Calculated properties

Task: estimate the r2SCAN+D3(BJ) result for Pt₄S₅SeTe₂ in #1.
Answer: E_f -0.4 eV per atom

Task: estimate the r2SCAN meta-GGA result for Be₂P₂Sr in #139.
Answer: E_f -0.8 eV per atom

Task: estimate the vdW-DF-C09 result for ordered VSe₀.₇₅S₀.₂₅ in #6 (remark: doubtful: it includes the strain energy of another functional's geometry).
Answer: E_f -0.8 eV per atom

Task: estimate the MACE-MPA-0 (machine-learned potential) result for CaPb₂SnTe₄ in #10.
Answer: E_f -0.7 eV per atom

Q: What does MACE-MPA-0 (machine-learned potential) give for SbSc₂Se in #166?
A: The E_f is -1.3 eV per atom.

Q: What does HSE06 hybrid DFT give for BaPdZn₂ in #160 (remark: doubtful: it includes the strain energy of another functional's geometry)?
A: The E_f is -0.5 eV per atom.

Q: What does r2SCAN+D3(BJ) give for SSeSn in #15?
A: The E_f is -0.5 eV per atom.

Task: estimate the mBEEF result for Au₂Nb₂V in #139.
Answer: E_f -0.2 eV per atom

Task: estimate the DFT (PBEsol) result for Br₄K₂Te in #139.
Answer: E_f -1.2 eV per atom

Task: estimate the PET-OMat-S (machine-learned potential) result for As₂Ni₈Sn in #2.
Answer: E_f -0.2 eV per atom

Task: estimate the DFT (PBEsol) result for RaS₄Sr₃ in #65.
Answer: E_f -2.1 eV per atom

Task: estimate the r2SCAN-L result for NbRu₆Ti₅ in #71 (remark: doubtful: it includes the strain energy of another functional's geometry).
Answer: E_f -0.7 eV per atom